Calculated properties

Calculations on NiSnSb₂(112̄0) [R3m] (6.3 Å film) with GGA-PBEsol yield a mean density of states in a window of roughly ±0.2 eV centred on E_F of 0.703 states/eV per atom.

Calculations on the (110) surface of Ti2GaAl [Pmmm] (6.9 Å film) with r²SCAN yield a mean density of states in a window of roughly ±0.2 eV centred on E_F of 1.030 states/eV per atom.

Calculations on PtNiGeSi(010) [Pmc2₁] (5.9 Å film) with GGA-PBE yield a mean density of states in a window of roughly ±0.2 eV centred on E_F of 0.620 states/eV per atom.

Calculations on Mg2Zn [C2/c] with GGA-PBE yield a mean density of states in a window of roughly ±0.2 eV centred on E_F of 0.312 states/eV per atom.

Calculations on an atomically thin sheet of ZrSnSe₄ [P2/m] (1 layer) with rVV10 yield a mean density of states in a window of roughly ±0.2 eV centred on E_F of 0.209 states/eV per atom.

With DFT-LDA, we obtain for Cu3Au-type TiZn₃(111) (8.9 Å film) a mean density of states in a window of roughly ±0.2 eV centred on E_F of 0.866 states/eV per atom.

Calculations on WMo₃ [Cmmm] with WC yield a mean density of states in a window of roughly ±0.2 eV centred on E_F of 0.601 states/eV per atom and a ⟨v_F⟩ of 7.276 10⁵ m/s.

Calculations on WGeSi(110) [I4mm] (4.6 Å film) with GGA-PBE yield a mean density of states in a window of roughly ±0.2 eV centred on E_F of 0.904 states/eV per atom.

With r²SCAN, we obtain for B2 ZrOs(110) (7.0 Å film) a mean density of states in a window of roughly ±0.2 eV centred on E_F of 0.865 states/eV per atom.

With GGA-PBE, we obtain for Pb₃GeSn₂(112̄0) [P3m1] (9.5 Å film) (remark: doubtful) a mean density of states in a window of roughly ±0.2 eV centred on E_F of 0.308 states/eV per atom.

With r²SCAN+rVV10, we obtain for an atomically thin sheet of TiPtSe₂Te₂ [Pm] (1 layer) a mean density of states in a window of roughly ±0.2 eV centred on E_F of 0.260 states/eV per atom.

Calculations on a (110)-oriented film of Nb (niobium metal) (about 12 Å thick, with Ni for the outermost Nb) with r²SCAN yield a mean density of states in a window of roughly ±0.2 eV centred on E_F of 1.180 states/eV per atom.